DFT results

a-SiO₂ with a surface OH coverage of 4.1 per nm², reaction C6H6O3P* + H* → C6H6 + HO3P* at a full inhibitor layer of phenylphosphonic acid (bound by PhPO3H2 + OH* → PC6H6O3* + H2O; 3.4 per nm²), lateral cell area: 1.45 nm² by transition-state theory on ωB97M-V//r2SCAN+rVV10 (remark: r2SCAN+rVV10 missed its lab check on layers' densities and losses; one patch of a glass that a learned potential made; other bonds change too; the slab has a lower form; with estimated vibrations) → log10(k_f/s⁻¹) at 250 °C -19.8
aminated m-HfO₂(001) slab carrying bridge-bonded NH₂ (3.8 nm⁻²) and bridge-bonded OH (3.8 nm⁻²), reaction C4H9S* → C4H8 + S* + H* at a full inhibitor layer of butanethiol (bound by BuSH + NH2* → C4H9S* + NH3; 3.8 per nm²), lateral cell area: 1.06 nm² by transition-state theory on optB88-vdW//r2SCAN+rVV10 (remark: r2SCAN+rVV10 missed its lab check on layers' densities and losses; a higher saddle may lie on the way; other bonds change too; the slab has a lower form; with estimated vibrations) → log10(k_f/s⁻¹) at 250 °C -13.0
bare W(110), reaction PC8H19O3* → C8H18 + PHO3* at a full inhibitor layer of octylphosphonic acid (bound by OctPO3H2 → PC8H18O3* + ½ H2; 5.4 per nm²), 1.48 nm² cell by transition-state theory on rev-vdW-DF2//r2SCAN+rVV10 (remark: r2SCAN+rVV10 missed its lab check on layers' densities and losses; with estimated vibrations) → log10(k_f/s⁻¹) at 250 °C -4.0
pristine Ru(0001), reaction C2H5S* → C2H4 + SH* at a full inhibitor layer of diethyl sulfide (bound by Et2S → C2H5S* + C2H5*; 2.5 per nm²), lateral cell area: 1.57 nm² by transition-state theory on optB88-vdW//r2SCAN+rVV10 (remark: r2SCAN+rVV10 missed its lab check on layers' densities and losses; the reference surface relaxed to a lower form; with estimated vibrations) → log10(k_f/s⁻¹) at 250 °C 0.7